Meep, on r²SCAN run on Sc4SbS2 (Cmcm) finished: wire-grid polarizer extinction ratio at 365 nm = 19.9 dB, WGP transmittance at 365 nm = 66 %
an index that was given by hand run on C40 VSi2, gap: HSE06, wavelength: 365, period: 100, width: 30, height: 150 (remark: with an index that was given by hand) finished: wire-grid polarizer extinction ratio at 365 nm = 30.4 dB, WGP transmittance at 365 nm = 67 %, thin-film refractive index (n) at λ = 365 nm = 2.29, extinction coefficient k of the film at 365 nm = 3.04
Meep, on r²SCAN run on Y4RuIn3 (P4/mmm) finished: wire-grid polarizer extinction ratio at 365 nm = 27.1 dB, WGP transmittance at 365 nm = 66 %
Meep, on r²SCAN run on Hf2CuGa3 (Cm) finished: wire-grid polarizer extinction ratio at 365 nm = 33.5 dB, WGP transmittance at 365 nm = 65 %